Simulation summary

According to RPBE, diffusion of the interstitial B along the coincidence interface of Al3Sc(111) with Ti-terminated TiN(111) (matched at 1:4 surface cells, rotated by 0°, TiN strained by -3.4% and -3.4%) (remark: the same calculation in r2SCAN missed its lab check; an idealized interface) has an E_seg relative to the same defect in bulk Al₃Sc (negative = bound) of -0.41 eV.
According to DFT-PBEsol, diffusion of the interstitial H along the coincidence interface of Al3Sc(111) with N-terminated wurtzite AlN(000-1) (matched at 4:13 surface cells, rotated by 13.9°, AlN strained by 3.2% and 3.2%) (remark: the same calculation in r2SCAN missed its lab check; an idealized interface) has an E_seg relative to the same defect in bulk Al₃Sc (negative = bound) of -0.92 eV.
According to RPBE, diffusion of the pair of substitutional Nb and a vacancy on Al sites along the Σ5 (210)[001] symmetric tilt grain boundary in L12 Al3Sc (remark: not checked against measurements) has an E_seg relative to the same defect in bulk Al₃Sc (negative = bound) of -1.11 eV.